Calculated properties

Within MS2, tetragonal AlMgPt<sub>6</sub> in P4/mmm is found to have a volume of 14.6 Å³ per atom.
Within optPBE-vdW, triclinic STe in P1 (-1% biaxial strain parallel to (001)) is found to have a volume of 29.5 Å³ per atom.